DFT results

Calculations on CaAg2Ge2 (space group I4/mmm) (r2SCAN structure) with PBEsol + Boltzmann transport with a constant mean free path (remark: not checked against measurements) yield a three-axis average of the transverse orbital MR at a field-mean free path product of 100 T nm of 0.68 %, a three-axis average of the transverse orbital MR at a field-mean free path product of 1000 T nm of 23 %, a relative resistivity change from orbital motion in a longitudinal magnetic field, averaged over three axes at Bℓ = 100 T nm of 0.29 % and a relative resistivity change from orbital motion in a longitudinal magnetic field, averaged over three axes at Bℓ = 1000 T nm of 11 %. Calculations on an oxygen monovacancy in θ-Al2O3 (charge +1, spin 1/2, on the O site with 3 Al at a mean 1.83 Å, about Cs symmetry, nucleus: O with 3 Al at 1.76 to 1.84 Å, 3.42 Å from the atom with the most spin, mean of 2 alike) with PBEsol on HSE06 geometries (remark: this charge is never the stable one) yield a Fermi contact hyperfine coupling a_iso of ¹⁷O of -15.6 MHz, an anisotropic ¹⁷O hyperfine coupling constant b (A∥ = a + 2b) of -2.70 MHz, a ¹⁷O quadrupolar coupling constant C_Q of 4.02 MHz and an integrated spin magnetization in the atom's Voronoi volume of 0.026 electrons. Calculations on the asymmetric 27.8° grain boundary (2 -8 7)/(-10 4 1) (Σ13) in L12 Al3Lu with r2SCAN (remark: a lower structure may exist) yield a distance from the center of the largest interstitial hole to the nearest nucleus of 2.42 Å. Calculations on gallium replacing silicon at the carbon-core 30° Shockley partial basal dislocation in SiC (space group No. 186) (4H polytype, Burgers vector 1/3⟨1-100⟩, line along ⟨11-20⟩, glide plane (0001), core structure: glide set, with its core atoms paired along the line, one defect per 12.3 Å of line) with r2SCAN yield a d_NN(Ga) at the dislocation core, q = -1 of 2.03 Å, a Löwdin charge on Ga at the dislocation core in charge state -1 of 0.51 e, a core-centre distance of the minimum-energy site, charge -1 of 1.5 Å and a ΔV/V (Voronoi) of its most favorable site in the clean core (q = -1) of 11.6 %. Calculations on the gas-phase dissociative ionization e⁻ + SiMe3(NEtMe) → SiMe2(NEtMe)⁺ + CH3 + 2 e⁻ with B2GP-PLYP-D3(BJ)//ωB97X-D3(BJ) (remark: not checked against measurements) yield a thermodynamic energy threshold E_thr at 0 K of 9.07 eV. With HSE06, we obtain for monoclinic ZrO2 (P21/c) alloyed with Ga and V at 6.25% and 6.25% of the metal sites, respectively (zero external stress, random alloy modelled by one Zr28Ga2V2O64 SQS) (remark: not checked against measurements) a mean optical dielectric constant of 4.59. Calculations on the V_Mo–Vac_Te defect complex in free-standing monolayer 2H-MoTe2 with rev-vdW-DF2 (remark: not checked against measurements) yield an E_bind for neutral defects (energy cost of separating the pair) of -0.29 eV. With r2SCAN, we obtain for an extra Ag atom in amorphous Ta50N32O18 (relaxed from the largest voids, mean over sites) (remark: not checked against measurements; a learned potential made the glass; the glass settled further at some sites) a heat of solution relative to bulk Ag of 1.93 eV. Calculations on an interstitial tantalum atom in TiSi2 (space group No. 70) with RPBE on r2SCAN geometries (remark: not checked against measurements; a lower, disordered structure isn't counted; it pushes an atom of Ti off its site) yield a heat of solution of Ta from bulk tantalum of 2.81 eV. Calculations on gaseous WF5(NHtBu) (name: (tert-butylamido)pentafluorotungsten) with ωB97M-V//ωB97X-D3(BJ) (remark: the ion is at best metastable) yield a change in cation energy upon geometry optimization from the neutral structure of -1.00 eV. Calculations on an O atom (bonded to 1 In and 2 Zn; to 1 In and 3 Zn without the defect; 3.49 Å from the defect) at an O vacancy (charge 0; the missing O was bonded to 1 In and 4 Zn; nearest metals Zn at 1.7 Å, Zn at 1.7 Å, In at 2.3 Å, Zn at 2.3 Å and Zn at 2.4 Å) in a-InZnO (In:Zn = 1:5) with HSE06 on r2SCAN geometries (remark: such values missed their lab check; a learned potential made the glass; it may ionize in a larger cell; the sign means little, as η is near 1) yield a C_Q(¹⁷O) of 3.97 MHz. With HSE06, we obtain for an interstitial zinc atom in trigonal Te (remark: an unsure finite-size correction; a lower state may be missing; spin-orbit coupling matters here, and is left out; this method missed its lab check) a (0/2+) level relative to the valence band maximum of 0.36 eV and a (0/2+) level's depth below the conduction band minimum of 0.37 eV.